Calculated properties

Q: What does GGA-PBEsol give for Mo$_{3}$Ti$_{3}$Ge$_{2}$Si (space group P-62m)?
A: The bulk modulus B is 188 GPa.

Q: What does r2SCAN meta-GGA give for Mo$_{3}$TaSe$_{6}$Te$_{2}$ (space group Cm) (remark: doubtful: it includes the strain energy of another functional's geometry)?
A: The ΔH$_{f}$ is -0.65 eV/atom.

Q: What does GGA-PBEsol give for Sc$_{16}$Se$_{15}$N (space group Im-3m)?
A: The DOS within ~0.4 eV of E$_{F}$ is 0.582 states/eV per atom.

Q: What does GGA-PBEsol give for Al-site Si (Si$_{Al}$) in Heusler AlPd$_{2}$Sc (1 in 8)?
A: The ΔE$_{sub}$ is 0.40 eV.

Q: What does r2SCAN+SOC give for the (001) surface of Ba4Sr2Ca3 (space group C2/m) (9.9 Å film) (remark: doubtful: it includes the strain energy of another functional's geometry)?
A: The surface energy per unit area is 0.36 J m⁻².

Q: What does DFT-LDA give for SnRu$_{5}$Hf$_{4}$ (space group P4/mmm)?
A: The computed energy band gap is 0.00 eV.

Task: estimate the HSEsol+SOC result for In$_{2}$CaBa$_{2}$Sb$_{4}$ (space group C2/m).
Answer: computed energy band gap 0.00 eV

Q: What does r2SCAN meta-GGA give for the (010) surface of BiIn3S6 (space group P21/m) (3.9 Å film)?
A: The EA is 4.10 eV.

Q: What does r2SCAN+rVV10 give for the (001) surface of V2MnPd8 (space group C2/m) (11.7 Å film)?
A: The net magnetic moment μ is 0.79 Bohr magnetons per atom.

Task: estimate the HSE06 hybrid DFT result for a neutral Sr-on-Ca antisite (next to 4 Ba and 8 Ca) in Ba4Sr4Ca5 (space group P-1) (26-atom cell, from the pure elements) (remark: doubtful: it includes the strain energy of another functional's geometry).
Answer: energy of formation 0.00 eV

Q: What does rVV10 give for a two-dimensional crystal of InAt$_{3}$ (space group C2/m) (2 layers)?
A: The cleaving energy is 0.30 J m⁻².

Q: What does DFT-LDA give for Zn-site Hg (Hg$_{Zn}$) in ilmenite-type TiZnO$_{3}$ (space group R-3) (1 in 8) (remark: doubtful: it includes the strain energy of another functional's geometry)?
A: The ΔE$_{sub}$ is 3.08 eV.

Q: What does OFR2 give for Ca3RuFe2O9 (space group P-3m1)?
A: The net magnetic moment μ is 0.66 Bohr magnetons per atom.

Q: What does r2SCAN+rVV10 give for a neutral Sc vacancy (V$_{Sc}$) in Al$_{3}$Cu$_{2}$CoZrSc$_{2}$ (space group Amm2) (36-atom cell)?
A: The DOS within ~0.4 eV of E$_{F}$ is 0.779 states/eV per atom.

Task: estimate the HSE06 hybrid DFT result for Ti$_{6}$C$_{2}$N (space group P4$_{2}$/mnm).
Answer: ΔH$_{f}$ -1.01 eV/atom

Task: estimate the r2SCAN meta-GGA result for Zn substituting for Tl (site 1 of 2) in RbScTl2Cl6 (space group R3) (12.5% Zn).
Answer: total spin moment per cell 0.997 μB and maximum site-projected spin moment 0.256 μB